Computed values

Cu4BiAs3S4 (space group #6), (001) biaxial strain, ε = +0.8% by GGA-PBEsol → strain energy 0.813 meV per atom, average in-plane stress (σ_xx + σ_yy)/2 (tensile > 0) 0.892 GPa
KMgAs (space group #129), (100) biaxial strain, ε = -1.5% by PET-OMAD-S (machine-learned potential) → strain energy 2.434 meV per atom, average in-plane stress (σ_xx + σ_yy)/2 (tensile > 0) -1.023 GPa
Ga3AlAs4 (space group Amm2), +6.75% shear strain between [100] and [010] by revPBE+D3(BJ) → strain energy 8.378 meV per atom, shearing stress (τ) 1.976 GPa
Cd3ZnTe2Se2 (space group #38), uniaxial strain ∥ [001]: -3.6%, transverse dimensions constant by Stillinger-Weber (force field) → strain energy 9.735 meV per atom, longitudinal stress in uniaxial tension (+) or compression (−) -3.013 GPa
pseudobrookite-type MgTi2O5, (100) biaxial strain, ε = -1% by rigid-ion Morse (force field) → strain energy 1.581 meV per atom, average in-plane stress (σ_xx + σ_yy)/2 (tensile > 0) -2.186 GPa
BaSnZr2O6 (space group #25), (001) biaxial strain, ε = -0.5% by GGA-PBEsol → strain energy 0.525 meV per atom, average in-plane stress (σ_xx + σ_yy)/2 (tensile > 0) -1.136 GPa
Li3FeN2 (space group Ibam), -2.4% uniaxial strain along [010] by PET-OMat-S (machine-learned potential) → strain energy 3.536 meV per atom, longitudinal stress in uniaxial tension (+) or compression (−) -5.226 GPa
hexagonal diamond Si (space group P63/mmc), +1% uniaxial strain along [1-100], other dimensions held by PW91 → strain energy 1.125 meV per atom, longitudinal stress in uniaxial tension (+) or compression (−) 1.779 GPa
In3GaSe3S (space group P3m1), -0.8% biaxial strain in the (0001) plane by PET-OMat-S+D3(BJ) (machine-learned potential) → strain energy 0.958 meV per atom, average in-plane stress (σ_xx + σ_yy)/2 (tensile > 0) -0.727 GPa
NaInSe2 (space group R-3m), +2.4% uniaxial strain along [1-100] by PET-OMat-S+D3(BJ) (machine-learned potential) → strain energy 2.872 meV per atom, longitudinal stress in uniaxial tension (+) or compression (−) 1.617 GPa
wurtzite BeSe (space group #186), (0001) biaxial strain, ε = -3% by r²SCAN → strain energy 21.36 meV per atom, average in-plane stress (σ_xx + σ_yy)/2 (tensile > 0) -6.736 GPa
MgZnO2 (space group R-3m), -1.5% biaxial strain in the (0001) plane by MACE-MPA-0 (machine-learned potential) → strain energy 4.797 meV per atom, average in-plane stress (σ_xx + σ_yy)/2 (tensile > 0) -5.285 GPa
Si3C2Ge (space group Cm), +0.75% biaxial strain in the (001) plane by GFN1-xTB (tight binding) → strain energy 1.293 meV per atom, average in-plane stress (σ_xx + σ_yy)/2 (tensile > 0) 1.911 GPa
BaSrTi2O6 (space group #44), (010) biaxial strain, ε = +3.6% by MACE-MPA-0 (machine-learned potential) → strain energy 13.12 meV per atom, average in-plane stress (σ_xx + σ_yy)/2 (tensile > 0) 3.808 GPa
Cd4S3Te (space group #38), (010) biaxial strain, ε = +1% by Stillinger-Weber (force field) → strain energy 1.902 meV per atom, average in-plane stress (σ_xx + σ_yy)/2 (tensile > 0) 1.122 GPa
TaNbO5 (space group #6), -1.5% [001] uniaxial strain by GGA-PBE → strain energy 1.364 meV per atom, longitudinal stress in uniaxial tension (+) or compression (−) -1.887 GPa
LaSb2As3 (space group #187), (10-10) biaxial strain, ε = +1.5% by PET-OMAD-S (machine-learned potential) → strain energy 2.645 meV per atom, average in-plane stress (σ_xx + σ_yy)/2 (tensile > 0) 1.093 GPa
PbZrO3 (space group #38), (100) biaxial strain, ε = +3% by RPBE → strain energy 10.24 meV per atom, average in-plane stress (σ_xx + σ_yy)/2 (tensile > 0) 3.409 GPa
rock-salt VC, (001) biaxial strain, ε = +0.8% by GFN1-xTB (tight binding) → strain energy 1.987 meV per atom, average in-plane stress (σ_xx + σ_yy)/2 (tensile > 0) 3.534 GPa
orthorhombic KNbO3, under +1.5% shear between [100] and [010] by rSCAN → strain energy 0.748 meV per atom, shearing stress (τ) 1.429 GPa
Cu7Zn (space group #10), (001) biaxial strain, ε = +1.6% by SevenNet-0 (machine-learned potential) → strain energy 3.504 meV per atom, average in-plane stress (σ_xx + σ_yy)/2 (tensile > 0) 2.757 GPa
Ga2AlPAs2 (space group #156), biaxially strained by +1.5% in the (11-20) plane, cell otherwise fixed by GFN1-xTB (tight binding) → strain energy 4.411 meV per atom, average in-plane stress (σ_xx + σ_yy)/2 (tensile > 0) 2.020 GPa
Al2CS (space group #160), biaxially strained by -3% in the (0001) plane, cell otherwise fixed by GGA-PBE → strain energy 26.66 meV per atom, average in-plane stress (σ_xx + σ_yy)/2 (tensile > 0) -9.614 GPa
MoSSe, 2D sheet, +1.6% in-plane uniaxial strain perpendicular to the shortest lattice vector, other dimensions fixed by Stillinger-Weber (force field) → strain energy 2.399 meV per atom, uniaxial stress (tension positive) 1.583 N/m
Zn2SSe (space group P-4m2), -0.8% biaxial strain in the (001) plane by SevenNet-0+D3(BJ) (machine-learned potential) → strain energy 0.579 meV per atom, average in-plane stress (σ_xx + σ_yy)/2 (tensile > 0) -0.554 GPa
Pt3NiAl4 (space group #146), +3% [11-20] uniaxial strain by PET-OMat-S (machine-learned potential) → strain energy 7.664 meV per atom, longitudinal stress in uniaxial tension (+) or compression (−) 5.607 GPa
SnGeO4 (space group #65), +3% [100] uniaxial strain by GGA-PBEsol → strain energy 9.433 meV per atom, longitudinal stress in uniaxial tension (+) or compression (−) 9.485 GPa
C15 NbCo2 (space group #227), (001) biaxial strain, ε = +1.5% by PET-OMat-S (machine-learned potential) → strain energy 5.798 meV per atom, average in-plane stress (σ_xx + σ_yy)/2 (tensile > 0) 4.717 GPa
GeSi2O6 (space group C2), -2% uniaxial strain along [001] by rigid-ion Morse (force field) → strain energy 1.338 meV per atom, longitudinal stress in uniaxial tension (+) or compression (−) -1.610 GPa
Ge3SiO8 (space group #3), (001) biaxial strain, ε = -1% by r²SCAN → strain energy 3.214 meV per atom, average in-plane stress (σ_xx + σ_yy)/2 (tensile > 0) -5.444 GPa
Pd3Ni3GeSi2 (space group #174), (0001) biaxial strain, ε = -2% by WC (remark: doubtful) → strain energy 5.890 meV per atom
Mg6SiSnGe (space group Imm2), +1.6% biaxial strain in the (010) plane by PET-OMat-S (machine-learned potential) → strain energy 3.362 meV per atom, average in-plane stress (σ_xx + σ_yy)/2 (tensile > 0) 1.442 GPa